First-principles data

[r²SCAN] amorphous Fe68Ta16P9Cu7 (remark: a learned potential made the glass): dens. = 9.628 g/cm3, mean coordination number = 12.51, bond length (mean) = 2.636 Å, ΔEf = 0.020 eV atom⁻¹
[r2SCAN+rVV10] glassy Ge23As18Sb18Se41 (remark: a learned potential made the glass): mass density ρm = 4.91 g/cm3
[r2SCAN+rVV10] glassy 83ZrO2·17HfO2 (remark: a learned potential made the glass): dens. = 6.093 g/cm3, Young's modulus of elasticity = 143.190 GPa, average coordination number of the cations = 6.495, bond length (mean) = 2.124 Å, ΔEf = -3.670 eV atom⁻¹
[r2SCAN+rVV10] glassy Si0.84Zr0.16O1.24N0.507 (remark: a learned potential made the glass): mass density ρm = 3.00 g/cm3
[r2SCAN+rVV10] glassy As25Se70S5 (remark: a learned potential made the glass): mass density ρm = 4.23 g/cm3
[r2SCAN+rVV10] amorphous Ta69Si31 oxide (remark: a learned potential made the glass): mass density ρm = 5.96 g/cm3
[r²SCAN] melt-quenched amorphous Fe88P12 (remark: a learned potential made the glass): dens. = 7.288 g/cm3, mean coordination number = 12.425, bond length (mean) = 2.575 Å, ΔEf = -0.014 eV atom⁻¹
[r2SCAN+rVV10] amorphous Ti83Nb17 oxide (remark: a learned potential made the glass): dens. = 4.114 g/cm3, Young's modulus of elasticity = 121.229 GPa, average coordination number of the cations = 5.699, bond length (mean) = 1.947 Å, ΔEf = -3.205 eV atom⁻¹
[r²SCAN] amorphous Fe81B11Co8 (remark: a learned potential made the glass): mass density ρm = 7.56 g/cm3
[r²SCAN] melt-quenched amorphous Fe68B32 (remark: a learned potential made the glass): mass density ρm = 7.11 g/cm3
[r2SCAN+rVV10] amorphous Zr66Mg24Hf10 oxide (remark: a learned potential made the glass): dens. = 5.528 g/cm3, Young's modulus of elasticity = 132.712 GPa, average coordination number of the cations = 6.115, bond length (mean) = 2.108 Å, ΔEf = -3.537 eV atom⁻¹
[r2SCAN+rVV10] glassy 52.6HfO2-14.3Al2O3-19.4ZrO2-13.7SiO2 (mol%) (remark: a learned potential made the glass): mass density ρm = 6.71 g/cm3
[r2SCAN+rVV10] amorphous Si65P17B13Y5 oxide (remark: a learned potential made the glass): dens. = 2.400 g/cm3, Young's modulus of elasticity = 58.179 GPa, average coordination number of the cations = 3.946, bond length (mean) = 1.618 Å, ΔEf = -2.820 eV atom⁻¹
[r2SCAN+rVV10] glassy As37Ge28Te35 (remark: a learned potential made the glass): dens. = 5.229 g/cm3, Young's modulus of elasticity = 29.584 GPa, mean coordination number = 2.943, bond length (mean) = 2.576 Å, ΔEf = 0.082 eV atom⁻¹
[r²SCAN] amorphous Co82B12Si6 (remark: a learned potential made the glass): mass density ρm = 8.30 g/cm3
[r2SCAN+rVV10] amorphous Si75Al25 oxynitride with 13% N (remark: a learned potential made the glass): dens. = 2.447 g/cm3, Young's modulus of elasticity = 95.093 GPa, average coordination number of the cations = 4.009, bond length (mean) = 1.673 Å, ΔEf = -2.694 eV atom⁻¹
[a learned potential] glassy 63.6SiO2-29.9La2O3-6.5TiO2 (mol%): dens. = 4.406 g/cm3, number density (ρN) = 67.845 atoms/nm³, average coordination number of the cations = 5.566
[r2SCAN+rVV10] glassy 70.9In2O3-17.1SiO2-12WO3 (mol%) (remark: a learned potential made the glass): mass density ρm = 6.50 g/cm3
[a learned potential] glassy 94.7SiO2-5.3Ta2O5 (mol%): dens. = 2.685 g/cm3, number density (ρN) = 64.715 atoms/nm³, average coordination number of the cations = 4.102
[r2SCAN+rVV10] glassy 72.4Y2O3-15.5HfO2-12.1TiO2 (mol%) (remark: a learned potential made the glass): dens. = 5.523 g/cm3, Young's modulus of elasticity = 123.583 GPa, average coordination number of the cations = 6.262, bond length (mean) = 2.255 Å, ΔEf = -3.799 eV atom⁻¹
[r2SCAN+rVV10] glassy 71ZrO2-16.1Nb2O5-12.9Al2O3 (mol%) (remark: a learned potential made the glass): dens. = 4.971 g/cm3, Young's modulus of elasticity = 130.005 GPa, average coordination number of the cations = 6.082, bond length (mean) = 2.055 Å, ΔEf = -3.363 eV atom⁻¹
[r2SCAN+rVV10] amorphous Hf78Al22 oxide (remark: a learned potential made the glass): mass density ρm = 8.48 g/cm3
[r2SCAN+rVV10] glassy 31.5In2O3·26Ga2O3·42.5ZnO (remark: a learned potential made the glass): mass density ρm = 6.00 g/cm3
[r2SCAN+rVV10] amorphous Si76Sr24 oxide (remark: a learned potential made the glass): mass density ρm = 2.91 g/cm3